DFT results

1. triclinic Ba2LaRuO6 [P-1]: HSE (remark: not the ground state) lattice constant a 6.003 Å, lattice constant b 6.008 Å, lattice constant c 6.039 Å, density 6.533 g/cm³, mean distance to the nearest neighbour 2.148 Å, shortest distance from O to its first shell of neighbours 1.948 Å
2. monoclinic Cs2SrMg2S4 [C2/m], biaxial ε_∥ = -1.6%, (001) plane: GGA-PBEsol volume 28.1 Å³/atom
3. triclinic AgInSnTeSe3 [P1]: GGA-PBEsol calculated band gap 0.40 eV
4. tetragonal Y3Ru2Au [P4/mmm]: HSE calculated band gap 0.00 eV
5. cubic MnRhCoSi [F-43m]: r2SCAN+rVV10 density of states within about 0.2 eV of the Fermi level 0.235 states/eV per atom, mean Fermi velocity 6.840 10⁵ m/s, spin polarisation near the Fermi level 93.29 %, largest spin moment on one atom 3.517 μB
6. ZrTiPt2Si2 [P-4m2], -1.6% biaxial strain in the (100) plane: r2SCAN+D3(BJ) volume 17.4 Å³/atom
7. Zr2VB4 [Immm], +1.2% biaxial strain in the (001) plane: GGA-PBEsol (remark: without LO-TO splitting) highest zone-center phonon frequency 887 cm-1
8. diamond cubic elemental tin, ε_[001] = -0.8%, uniaxial: r²SCAN density of states within about 0.2 eV of the Fermi level 0.030 states/eV per atom, energy relative to the unstrained cell 0.330 meV/atom, uniaxial stress, positive in tension -0.373 GPa
9. orthorhombic Fr2CdTe2 [Ibam]: GGA-PBEsol calculated smallest direct gap 1.686 eV
10. MgVAsO2F8 [Cm], on the lattice of MgNbVO2F8: HSE06+D3(BJ) calculated band gap 3.92 eV
11. tetragonal Sr2RuAgSi2 [P-4m2]: GGA-PBEsol density of states within about 0.2 eV of the Fermi level 0.527 states/eV per atom, shear modulus (Hill average) 24.95 GPa, Young's modulus (Hill average) 57.68 GPa, elastic constant C11 90.93 GPa, elastic constant C12 22.64 GPa, elastic constant C13 21.71 GPa
12. L12 Pd3Sn [Pm-3m], +1.2% biaxial strain in the (001) plane: r²SCAN (remark: without LO-TO splitting) highest zone-center phonon frequency 197 cm-1
13. Mg2BeO3 [Cc]: r²SCAN volume 9.9 Å³/atom
14. monoclinic K2CaZn2Te4 [C2/m]: MACE-MPA-0 (machine-learned potential) shear modulus (Hill average) 9.40 GPa, Young's modulus (Hill average) 24.04 GPa, Poisson's ratio (Hill average) 0.278, longitudinal speed of sound in a polycrystal 2.733 km/s, transverse speed of sound in a polycrystal 1.515 km/s, elastic Debye temperature 154.8 K
15. VAgGa2 [P4/mmm]: GGA-PBEsol (remark: without LO-TO splitting) highest zone-center phonon frequency 280 cm-1
16. tetragonal HfZnNi [I4mm]: GGA-PBEsol density of states within about 0.2 eV of the Fermi level 0.629 states/eV per atom, mean Fermi velocity 2.495 10⁵ m/s, shear modulus (Hill average) 38.52 GPa, Young's modulus (Hill average) 106.3 GPa, elastic constant C11 166.2 GPa, elastic constant C12 134.3 GPa
17. orthorhombic Cu2GeSe2Te [Imm2]: MS2 density of states within about 0.2 eV of the Fermi level 0.053 states/eV per atom
18. rhombohedral HfZrCS [R3m]: SevenNet-0 (machine-learned potential) volume 15.3 Å³/atom
19. orthorhombic La2CuBiS5 [Ima2]: PET-OMat-S (machine-learned potential) lowest optical phonon at the zone centre (negative if imaginary) -42.17 cm⁻¹
20. Li4CaAs2 [R-3m]: GGA-PBEsol formation energy -0.86 eV/atom
21. orthorhombic ordered Si0.5Sn0.5O2 [Cmmm]: GGA-PBEsol volume 10.0 Å³/atom
22. V2MoWO10 [P-4]: rVV10 (remark: not the ground state; doubtful: the gap is so narrow that the bands may be inverted) mean electron effective mass 1.25 m_e
23. TiMo2Se6 [P3m1], -0.5% biaxial strain in the (0001) plane: rVV10 density of states within about 0.2 eV of the Fermi level 0.198 states/eV per atom, energy relative to the unstrained cell 0.595 meV/atom, mean in-plane stress, positive in tension -0.909 GPa
24. tetragonal MgZrZn2 [P4/mmm]: HSE density of states within about 0.2 eV of the Fermi level 0.428 states/eV per atom, mean Fermi velocity 5.533 10⁵ m/s